compound	space group	case	functional	antimony-121 chemical isomer shift [mm/s]
Ag3Sb	Cmcm	element: Sb	r2SCAN, calibrated	-1.76
RbSb2O3Br	Fmm2	element: Sb	r2SCAN+rVV10, calibrated	-2.12